r2SCAN + T-matrix and Boltzmann transport gives a Fe interstitial defect in cubic diamond (C) (uncharged, 2 unpaired e⁻) (remark: this method missed its lab check; leaves out scattering by the defect's spin or reorientation) a defect density required to reduce the lattice thermal conductivity by 10% at 300 K of 8.8e+17 per cm³ and a defect density required to reduce the lattice thermal conductivity by 50% at 300 K of 1.1e+19 per cm³.
ωB97X-D3(BJ) gives gaseous Ge(OAc)2⁻ (doublet, rearranged, anion of: bis(acetato)germanium) a Hirshfeld charge q(Ge) of -0.01 e and a net Hirshfeld spin population at the Ge site of 0.82.
optB88-vdW//rev-vdW-DF2 gives Ta(CH3O)* + H* → Ta* + CH3OH* on the aluminum-terminated (110) surface of Al3Ta (remark: this method puts whole depositions too far uphill) a ΔE_rxn (species adsorbed separately) of 1.45 eV.
harmonic transition-state theory on rev-vdW-DF2 gives cyclo[CH(SiCl)CHCHCHCH](ads) → cyclo[CH(Si)CHCHCHCH](ads) + Cl(ads) over Si-terminated TaSi2 (10-12) (remark: this method missed its lab check on barriers) a log10(k1/s⁻¹), forward step, T = 200 °C of 8.2, a log10(k1/s⁻¹), forward step, T = 300 °C of 8.9, a log10(k1/s⁻¹), forward step, T = 400 °C of 9.4 and a log10(k_rev/s⁻¹) at 300 °C, per site at unit coverages of 4.7.